Calculated properties

- CoVO4 [Cc]: r2SCAN+U total magnetic moment per atom 0.00 Bohr magnetons per atom
- CoSr$_{2}$SbO$_{6}$ [P-1, #2]: r2SCAN+U total magnetic moment per atom 0.00 Bohr magnetons per atom
- Lu4Cu3ZnSn4 [P63/mmc]: r2SCAN meta-GGA total magnetic moment per atom 0.00 Bohr magnetons per atom
- GaAgSeS [Cc, #9]: r2SCAN meta-GGA total magnetic moment per atom 0.00 Bohr magnetons per atom
- PbRbF$_{3}$ [R3c, #161]: r2SCAN meta-GGA total magnetic moment per atom 0.00 Bohr magnetons per atom
- GeSi [R-3m]: HSE06 hybrid DFT total magnetic moment per atom 0.00 Bohr magnetons per atom
- Nb3V3O8 [Pmn21]: r2SCAN+U total magnetic moment per atom 0.00 Bohr magnetons per atom
- NbLi$_{6}$Te$_{4}$I$_{3}$ [R3, #146]: r2SCAN meta-GGA total magnetic moment per atom 0.00 Bohr magnetons per atom
- trigonal CaTa$_3$ON$_5$ [P3$_2$, #145]: HSE06 hybrid DFT total magnetic moment per atom 0.00 Bohr magnetons per atom
- Cu$_{6}$NaKS$_{4}$ [P-3m1, #164]: r2SCAN+rVV10 total magnetic moment per atom 0.00 Bohr magnetons per atom
- PdTe$_{3}$ [Im-3m, #229]: r2SCAN+rVV10 total magnetic moment per atom 0.00 Bohr magnetons per atom
- IrPS [P213]: r2SCAN+rVV10 total magnetic moment per atom 0.00 Bohr magnetons per atom
- BiPbK [Pnma, #62]: r2SCAN+rVV10 total magnetic moment per atom 0.00 Bohr magnetons per atom
- Bi$_{2}$SrO$_{4}$ [C2/c, #15]: HSE06+D3 total magnetic moment per atom 0.00 Bohr magnetons per atom
- V$_{4}$Nb$_{5}$O$_{12}$ [Pm, #6]: r2SCAN+U total magnetic moment per atom 0.00 Bohr magnetons per atom
- V$_{5}$O$_{6}$ [P-1, #2]: r2SCAN+U total magnetic moment per atom 0.00 Bohr magnetons per atom